Computed values

According to DFT-r2SCAN, interstitial Ca in NiGe64 (R-3m) has an E_b of one added Ca atom of -1.21 eV, an insertion voltage for a single Ca atom of -0.61 V, a relaxation volume Ω_rel of an interstitial calcium atom of 32.2 Å3 and a M_tot(host cell + one Ca atom) − M_tot(host cell) of 0.00 μ_B.